compound & space group & system & method & remark & result \\
\hline
MnNiAl2 & P4/mmm & (110) surface, 7.9 Å film & r²SCAN & - & electronic DOS in a window of about ±0.2 eV centered on the Fermi energy 0.464 states/eV per atom; electron spin polarization in an energy window around E_F -38.43 %; maximum spin magnetic moment on a single atom 3.737 μB \\
V2N & I41/amd & (110) surface, 5.6 Å film & vdW-DF2 & - & electronic DOS in a window of about ±0.2 eV centered on the Fermi energy 1.028 states/eV per atom \\
AlCuCo(110) surface & No. 216 & 5.9-Å-thick slab & PBE & doubtful & electronic DOS in a window of about ±0.2 eV centered on the Fermi energy 0.818 states/eV per atom; electron spin polarization in an energy window around E_F -32.38 %; maximum spin magnetic moment on a single atom 1.440 μB \\
InBNSb & No. 156 & - & PBEsol & - & electronic DOS in a window of about ±0.2 eV centered on the Fermi energy 0.132 states/eV per atom; Hill shear modulus 45.19 GPa; aggregate Young's modulus Y (VRH) 117.2 GPa; C11 171.3 GPa; C12 71.29 GPa; C13 38.37 GPa \\